Compound; Symmetry; System; Method; Formation energy per atom [eV/atom]
YHfN2F; No. 33; -; r2SCAN; -2.48
RbCu2Br3; No. 63; -; r2SCAN+rVV10; -0.90
Ti2VRu2PdSb3; No. 44; spin-unpolarized; r2SCAN; -0.57
Ce2TiO6; No. 68; -; r2SCAN; -3.54